DFT results

When Ag2 Sn1 Y2 (space group P4/mbm) is calculated with PET-OMat-S (machine-learned potential) (remark: without LO-TO splitting), the highest zone-center phonon is 185 cm⁻¹. We ran MACE-MPA-0 (machine-learned potential) on Nb2 Ta6 Ti1 (space group P$\bar{3}$m1) (remark: without LO-TO splitting) and found that its highest zone-center phonon is 183 cm⁻¹. We ran PET-OMAD-S (machine-learned potential) on La2PtSe (space group R-3m) (remark: without LO-TO splitting) and found that its highest zone-center phonon is 142 cm⁻¹. When Ta1 V1 W4 (space group P4/mmm) is calculated with GGA-PBEsol (remark: without LO-TO splitting), the highest zone-center phonon is 310 cm⁻¹. We ran EAM (force field) on CoPt2Pd (space group R-3m) (remark: without LO-TO splitting) and found that its highest zone-center phonon is 251 cm⁻¹. We ran GGA-PBEsol on Ag1 Cu3 In1 (space group P$\bar{1}$) (remark: without LO-TO splitting) and found that its highest zone-center phonon is 283 cm⁻¹. We ran GGA-PBEsol on Cu8 Si1 (space group I4/mmm) (remark: without LO-TO splitting) and found that its highest zone-center phonon is 279 cm⁻¹. When Zr3Al2O (space group P4132) is calculated with SevenNet-0 (machine-learned potential) (remark: without LO-TO splitting), the highest zone-center phonon is 331 cm⁻¹. We ran SevenNet-l3i5 (machine-learned potential) on C1 Nb1 Ti1 (space group R3m) (remark: without LO-TO splitting) and found that its highest zone-center phonon is 534 cm⁻¹. We ran PET-OMat-S (machine-learned potential) on Al6 Cu5 Rh1 (space group Cmmm) (remark: without LO-TO splitting) and found that its highest zone-center phonon is 350 cm⁻¹. We ran PET-OMat-S (machine-learned potential) on As2 Ga1 In2 Sb1 (space group P$\bar{3}$m1) (remark: without LO-TO splitting) and found that its highest zone-center phonon is 128 cm⁻¹. When Mo1 Nb11 (space group Cmmm) is calculated with PET-OMAD-S (machine-learned potential) (remark: without LO-TO splitting), the highest zone-center phonon is 226 cm⁻¹. We ran GGA-PBEsol on SrAgIn (space group P-62m) (remark: without LO-TO splitting) and found that its highest zone-center phonon is 139 cm⁻¹. We ran PET-OMat-S (machine-learned potential) on Fe2Ir (space group Cmcm) (remark: not the ground state; without LO-TO splitting) and found that its highest zone-center phonon is 272 cm⁻¹. We ran GGA-PBEsol on Hf2MoPtSi2 (space group Pmc21) (remark: without LO-TO splitting) and found that its highest zone-center phonon is 395 cm⁻¹. We ran SevenNet-0 (machine-learned potential) on ordered Cd$_{0.2}$Hg$_{0.4}$Zn$_{0.4}$Te (space group R3m) (remark: without LO-TO splitting) and found that its highest zone-center phonon is 156 cm⁻¹. We ran GGA-PBEsol on Co5Pd2 (space group C2/m) (remark: without LO-TO splitting) and found that its highest zone-center phonon is 278 cm⁻¹. We ran MACE-MPA-0 (machine-learned potential) on Te4 Ti1 (space group P4/mcc) (remark: without LO-TO splitting) and found that its highest zone-center phonon is 213 cm⁻¹. When Al2 Ca1 Te4 (space group P4/nbm) is calculated with GAM (remark: without LO-TO splitting), the highest zone-center phonon is 327 cm⁻¹. When Ga2 V3 (space group P4/mbm) is calculated with PET-OMat-S (machine-learned potential) (remark: without LO-TO splitting), the highest zone-center phonon is 352 cm⁻¹. When Mn3 Si1 Ti2 (space group P6$_{3}$/mmc) is calculated with r²SCAN (remark: without LO-TO splitting), the highest zone-center phonon is 472 cm⁻¹. When Cu2 Ga2 Mg1 Sc1 (space group P$\bar{3}$m1) is calculated with GGA-PBEsol (remark: without LO-TO splitting), the highest zone-center phonon is 303 cm⁻¹. We ran rVV10 on Mo1 Se8 Ti2 Zr1 (space group C2/m) (remark: without LO-TO splitting) and found that its highest zone-center phonon is 272 cm⁻¹. We ran GGA-PBEsol on Ag4 Cu1 In1 (space group P3m1) (remark: without LO-TO splitting) and found that its highest zone-center phonon is 204 cm⁻¹.